Within HSE06, PbPo (Fm-3m) is found to have a calculated least direct gap of 0.70 eV.
Within HSE06, with r2SCAN's spin-orbit correction, CaGeTe2 (Pm, no. 6) is found to have a calculated band gap in the cell of 1.15 eV.
Ti3Ni4As4 (Immm, no. 71) was studied in r²SCAN, where its volume equals 13.8 Å³ per atom.
Within r2SCAN+rVV10, the (1 1 4) surface plane of ZnSiBi2 (I-42d, no. 122) is found to have a surface energy of 0.60 J/m².
Mg3FeO4 (C2/m) was studied in r2SCAN+U, where its net moment equals 0.00 μB per atom.
Within r2SCAN+rVV10, Ca2Si5N8 (Cc, no. 9) is found to have a net moment of 0.00 μB per atom.
CaLaNiMoO6 (Pc, no. 7) was studied in r2SCAN+U, where its calculated band gap equals 1.36 eV.
Within r2SCAN+rVV10, In2GeTe (I-42d, no. 122) is found to have a bulk modulus of 45 GPa.
The (0 1 1) surface plane of AuGa (Pnma, no. 62) was studied in LDA, where its surface energy equals 0.97 J/m².
Mn2Fe5Al (P4/mmm, no. 123) was studied in r²SCAN, where its largest atomic moment equals 3.71 μB, its magnetisation equals 1.30 T and its size of the spin polarisation at Fermi level equals 61 %.
Experiment gives LaMnSi (P4/nmm) a saturation moment per atom of 0.08 μB (PbFCl type). Within PBEsol, LaMnSi (P4/nmm, no. 129) is found to have a net moment of 0.59 μB per atom.
When Co2C (Pnnm) is measured, the formation enthalpy is 16.7 kJ/mol (298 K). Within the RPA on formation and cohesion (on r2SCAN's orbitals), dicobalt carbide (Pnnm, no. 58) (remark: from ferromagnetic hcp Co) is found to have a formation energy by the RPA of 0.22 eV per atom.
Within r²SCAN, Mn3Al2Ge (Pmmm, no. 47) is found to have a net moment of 0.00 μB per atom.
Within r²SCAN, Mn4FeGe3 (P-31m) is found to have an energy of formation of -0.18 eV per atom.
Within r²SCAN, the (0 1 0) surface plane of PrTiN2 (Pmmn, no. 59) is found to have a work function of 2.23 eV.
Within r²SCAN, Hf3ZrC2 (R-3m, no. 166) is found to have a volume of 16.6 Å³ per atom.
Within PBEsol, CrSi (P213) is found to have a net moment of 0.00 μB per atom.
Within G0W0 from HSE06, PbVO3 (P4mm, no. 99) is found to have a least direct gap within one spin by G0W0 from HSE06 of 3.70 eV, a splitting of the conduction edge between the spins by G0W0 from HSE06 of 0.00 eV, a band gap by G0W0 from HSE06 of 3.42 eV and a splitting of the valence edge between the spins by G0W0 from HSE06 of 0.00 eV.
Within r²SCAN, the (1 0 0) surface plane of Mn13Ge2 (P-1, no. 2) is found to have a work function of 4.40 eV.
TiSn2O6 (P42/mnm, no. 136) was studied in G0W0 from r2SCAN, where its calculated excess of the least direct gap over the band gap by G0W0, before the exciton equals 0.00 eV.
Within learned potential, on a structure that it relaxed and DFT didn't, the (11-21) surface plane of SmRhSn (P-62m, no. 189) is found to have an adsorption energy of H by a learned potential, on a structure that it relaxed and DFT didn't of -0.50 eV.
Within r²SCAN, ilmenite potassium metaantimonate is found to have an energy of formation of -1.78 eV per atom.
MgHgSi2As4 (I-4, no. 82) was studied in r²SCAN, where its density equals 5.09 g/cm³, its energy above competing phases equals 17 meV/atom and its cohesive energy equals 3.11 eV/atom.
HgIn2Te (R-3m, no. 166) was studied in r2SCAN+rVV10, where its shear modulus equals 16 GPa and its Young's modulus equals 42 GPa.